Computed values

zinc-blende ZnS in F-43m, Rh on Zn's site, in the growth that favours it most, with chemical potentials relative to the elements of -0.25 eV for Rh and -1.07 eV for Zn by r2SCAN with HSE06 band edges (remark: not checked against measurements) -> midgap formation energy 1.72 eV
As$_2$Se$_3$ in C2/m, Bi$_\text{As}$, on the 4i site with 3 Se neighbours at a mean 2.47 Å, with the pure elements as reservoirs by rev-vdW-DF2 with HSE06 band edges (remark: not checked against measurements) -> midgap formation energy -0.45 eV, preferred defect charge q with the electron chemical potential at mid-gap 0.00 e
ordered Mg$_{0.75}$Cd$_{0.25}$Te in P$\bar{4}$3m, In$_\text{Mg}$, an ordered alloy, with the pure elements as reservoirs by HSE (remark: not checked against measurements) -> midgap formation energy 1.29 eV, preferred defect charge q with the electron chemical potential at mid-gap 1 e, ΔE$_f$(q = +1) with the Fermi energy at the VBM -0.08 eV, ΔE$_f$(q = 0) with the Fermi energy at the VBM 2.17 eV, ΔE$_f$(q = -1) with the Fermi energy at the VBM 4.45 eV
2H-MoSe2 in P63/mmc, Sc on Mo's site, with the pure elements as reservoirs by HSE (remark: a hybrid suits this metal reservoir poorly; not checked against measurements) -> midgap formation energy -0.49 eV, preferred defect charge q with the electron chemical potential at mid-gap -1 e, ΔE$_f$(q = 0) with the Fermi energy at the VBM -0.07 eV, ΔE$_f$(q = -1) with the Fermi energy at the VBM 0.21 eV, ΔE$_f$(q = -2) with the Fermi energy at the VBM 1.02 eV, ΔE$_f$(q = -3) with the Fermi energy at the VBM 2.43 eV
ordered Ga$_{0.875}$Al$_{0.125}$As in F$\bar{4}$3m, O$_\text{As}$, an ordered alloy, on the 16e site with 1 Al + 3 Ga neighbours at a mean 2.45 Å, with the pure elements as reservoirs by r2SCAN with HSE06 band edges (remark: not checked against measurements) -> midgap formation energy -0.79 eV, preferred defect charge q with the electron chemical potential at mid-gap 1 e
YAG (Y3Al5O12) in Ia-3d, Rh on Y's site, with the pure elements as reservoirs by HSE (remark: a hybrid suits this metal reservoir poorly; not checked against measurements) -> midgap formation energy 9.29 eV, preferred defect charge q with the electron chemical potential at mid-gap -1 e, ΔE$_f$(q = +2) with the Fermi energy at the VBM 7.25 eV, ΔE$_f$(q = +1) with the Fermi energy at the VBM 7.79 eV, ΔE$_f$(q = 0) with the Fermi energy at the VBM 9.59 eV, ΔE$_f$(q = -1) with the Fermi energy at the VBM 12.43 eV
stibnite Sb$_2$S$_3$ in Pnma, Ta$_\text{i}$, with the pure elements as reservoirs by r2SCAN+rVV10 with HSE06 band edges (remark: a lower state may be missing; an unsure finite-size correction; not checked against measurements) -> midgap formation energy -0.54 eV, preferred defect charge q with the electron chemical potential at mid-gap 5 e
tetragonal PbTiO$_3$ in P4mm, Pt$_\text{i}$, with the pure elements as reservoirs by r2SCAN with HSE06 band edges (remark: a lower state may be missing; not checked against measurements) -> midgap formation energy 2.77 eV, preferred defect charge q with the electron chemical potential at mid-gap 2 e
ordered Ga$_{0.5}$Al$_{0.5}$Sb in P$\bar{4}$m2, Na$_\text{i}$, an ordered alloy, with the pure elements as reservoirs by r2SCAN+rVV10 with HSE06 band edges (remark: a lower state may be missing; not checked against measurements) -> midgap formation energy -0.01 eV, preferred defect charge q with the electron chemical potential at mid-gap 1 e
PbZrO$_3$ in Pbam, Pt$_\text{i}$, with the pure elements as reservoirs by r2SCAN with HSE06 band edges (remark: a lower state may be missing; not checked against measurements) -> midgap formation energy 2.51 eV, preferred defect charge q with the electron chemical potential at mid-gap 0.00 e
BiSbTe3 in P2/m, interstitial Zn, an ordered alloy, with the pure elements as reservoirs by HSE (remark: an unsure finite-size correction; a lower state may be missing; not checked against measurements) -> midgap formation energy 0.04 eV, preferred defect charge q with the electron chemical potential at mid-gap 2 e, ΔE$_f$(q = +2) with the Fermi energy at the VBM -0.59 eV, ΔE$_f$(q = 0) with the Fermi energy at the VBM 0.24 eV
Al$_7$BN$_8$ in Cm, Pt$_\text{Al}$, an ordered alloy, on the 4b site with 4 N neighbours at a mean 1.90 Å, with the pure elements as reservoirs by r2SCAN with HSE06 band edges (remark: not checked against measurements) -> midgap formation energy 6.56 eV, preferred defect charge q with the electron chemical potential at mid-gap 0.00 e
paraguanajuatite (Bi$_2$Se$_3$), As$_\text{Bi}$, with the pure elements as reservoirs by rev-vdW-DF2 with HSE06 band edges (remark: not checked against measurements) -> midgap formation energy 0.64 eV, preferred defect charge q with the electron chemical potential at mid-gap 0.00 e
cubic BN, Cd$_\text{B}$, with the pure elements as reservoirs by rev-vdW-DF2 with HSE06 band edges (remark: not converged with the cell's size; not checked against measurements) -> midgap formation energy 11.12 eV, preferred defect charge q with the electron chemical potential at mid-gap -1 e
ordered Mg$_{0.25}$Zn$_{0.75}$Se in P$\bar{4}$3m, Hf$_\text{Zn}$, an ordered alloy, with the pure elements as reservoirs by r2SCAN with HSE06 band edges (remark: not checked against measurements) -> midgap formation energy -0.13 eV, preferred defect charge q with the electron chemical potential at mid-gap 2 e
cubic La2O3 in Ia-3, W on La's site, on the 24d site with 6 O neighbours at a mean 2.45 Å, with the pure elements as reservoirs by HSE (remark: a hybrid suits this metal reservoir poorly; not checked against measurements) -> midgap formation energy 3.41 eV, preferred defect charge q with the electron chemical potential at mid-gap 3 e, ΔE$_f$(q = +3) with the Fermi energy at the VBM -4.00 eV, ΔE$_f$(q = +2) with the Fermi energy at the VBM -0.74 eV, ΔE$_f$(q = +1) with the Fermi energy at the VBM 2.78 eV, ΔE$_f$(q = 0) with the Fermi energy at the VBM 6.79 eV
AlSb, Ir$_\text{Al}$, with the pure elements as reservoirs by HSE (remark: a hybrid suits this metal reservoir poorly; not checked against measurements) -> midgap formation energy 2.41 eV, preferred defect charge q with the electron chemical potential at mid-gap 0.00 e, ΔE$_f$(q = +1) with the Fermi energy at the VBM 1.95 eV, ΔE$_f$(q = 0) with the Fermi energy at the VBM 2.41 eV, ΔE$_f$(q = -1) with the Fermi energy at the VBM 3.33 eV, ΔE$_f$(q = -2) with the Fermi energy at the VBM 4.68 eV
rocksalt PbSe, Cl$_\text{i}$, with the pure elements as reservoirs by HSE (remark: a lower state may be missing; not checked against measurements) -> midgap formation energy 1.08 eV, preferred defect charge q with the electron chemical potential at mid-gap -1 e, ΔE$_f$(q = -1) with the Fermi energy at the VBM 1.44 eV
ordered AlSb$_{0.125}$As$_{0.875}$ in F$\bar{4}$3m, W$_\text{i}$, an ordered alloy, with the pure elements as reservoirs by rev-vdW-DF2 with HSE06 band edges (remark: a lower state may be missing; not checked against measurements) -> midgap formation energy 4.00 eV, preferred defect charge q with the electron chemical potential at mid-gap 1 e
ordered In$_{0.125}$Al$_{0.875}$N in Cm, Pd$_\text{In}$, an ordered alloy, with the pure elements as reservoirs by HSE (remark: a hybrid suits this metal reservoir poorly; not checked against measurements) -> midgap formation energy 3.48 eV, preferred defect charge q with the electron chemical potential at mid-gap 0.00 e, ΔE$_f$(q = +2) with the Fermi energy at the VBM 2.21 eV, ΔE$_f$(q = +1) with the Fermi energy at the VBM 2.43 eV, ΔE$_f$(q = 0) with the Fermi energy at the VBM 3.48 eV, ΔE$_f$(q = -1) with the Fermi energy at the VBM 6.02 eV
Zn$_2$SnO$_4$ in P4$_1$22, Si$_\text{i}$, with the pure elements as reservoirs by HSE (remark: a lower state may be missing; the guest may have taken a host atom's site; not checked against measurements) -> midgap formation energy -3.71 eV, preferred defect charge q with the electron chemical potential at mid-gap 4 e, ΔE$_f$(q = +4) with the Fermi energy at the VBM -10.34 eV
ordered AlSb$_{0.75}$As$_{0.25}$ in P$\bar{4}$3m, Gd$_\text{Al}$, an ordered alloy, with the pure elements as reservoirs by HSE (remark: the guest's 4f shell is frozen; not checked against measurements) -> midgap formation energy -0.19 eV, preferred defect charge q with the electron chemical potential at mid-gap 0.00 e, ΔE$_f$(q = 0) with the Fermi energy at the VBM -0.19 eV
ordered Ga$_{0.75}$Al$_{0.25}$P in P$\bar{4}$3m, Nb$_\text{Ga}$, an ordered alloy, with the pure elements as reservoirs by r2SCAN with HSE06 band edges (remark: not checked against measurements) -> midgap formation energy 1.62 eV, preferred defect charge q with the electron chemical potential at mid-gap 0.00 e
hafnon (HfSiO$_4$), Sc$_\text{Si}$, with the pure elements as reservoirs by r2SCAN with HSE06 band edges (remark: not converged with the cell's size; not checked against measurements) -> midgap formation energy 1.01 eV, preferred defect charge q with the electron chemical potential at mid-gap -1 e